DFT results

the gas-phase reaction Zn(CH2SiMe3)Cl → ZnCl + CH2SiMe3
functional: ωB97M(2)//PBE0-D3(BJ)
remark: the same calculation in ωB97M-V missed its lab check
bond dissociation enthalpy at 298 K: 323.6 kJ/mol

gas-phase reaction Hf(SH)4 → Hf(SH)3 + SH
functional: r²SCAN-D4//PBE0-D3(BJ)
remark: not checked against measurements
bond dissociation enthalpy at 298 K: 394.4 kJ/mol

gas-phase reaction ZnCl(NEtMe) → ZnCl + NEtMe
functional: CCSD(T)//PBE0-D3(BJ)
remark: not checked against measurements
bond dissociation enthalpy at 298 K: 306.4 kJ/mol

gas-phase reaction VCl3(OtBu) → VCl3 + OtBu
functional: ωB97M-V//PBE0-D3(BJ)
remark: not checked against measurements; unsure, as CCSD(T) disagrees
bond dissociation enthalpy at 298 K: 312.3 kJ/mol
Gibbs energy of reaction at 298 K and 1 bar: 259 kJ/mol
Gibbs energy of reaction at 500 K and 1 bar: 221 kJ/mol
Gibbs energy of reaction at 700 K and 1 bar: 183 kJ/mol

gas-phase reaction Zr(nPr)(OMe)3 → Zr(OMe)3 + nPr
functional: ωB97M(2)//PBE0-D3(BJ)
remark: not checked against measurements
bond dissociation enthalpy at 298 K: 278.1 kJ/mol

gas-phase reaction Zn(CF3)2 → Zn(CF3) + CF3
functional: CCSD(T)//PBE0-D3(BJ)
remark: the same calculation in ωB97M-V missed its lab check
bond dissociation enthalpy at 298 K: 307.1 kJ/mol

gas-phase reaction Rh(CO)4 → Rh(CO)3 + CO
functional: ωB97M(2)//PBE0-D3(BJ)
remark: not checked against measurements
bond dissociation enthalpy at 298 K: 95.2 kJ/mol

gas-phase reaction SiMe2F2 → SiMeF2 + Me
functional: CCSD(T)//PBE0-D3(BJ)
bond dissociation enthalpy at 298 K: 408.9 kJ/mol

gas-phase reaction CdF2 → CdF + F
functional: r²SCAN-D4//PBE0-D3(BJ)
bond dissociation enthalpy at 298 K: 428.6 kJ/mol

gas-phase reaction BiCl2I → BiCl2 + I
functional: r²SCAN-D4//PBE0-D3(BJ)
remark: not checked against measurements
bond dissociation enthalpy at 298 K: 195.1 kJ/mol

gas-phase reaction MoCl3(NMe2)2 → MoCl3(NMe2) + NMe2
functional: PBE0-D3(BJ)
remark: not checked against measurements
bond dissociation enthalpy at 298 K: 181.5 kJ/mol
reaction entropy at 298 K and 1 bar: 192 J/(mol K)

gas-phase reaction ZrCl3(OEt) → ZrCl2(OEt) + Cl
functional: CCSD(T)//PBE0-D3(BJ)
remark: not checked against measurements
bond dissociation enthalpy at 298 K: 480.4 kJ/mol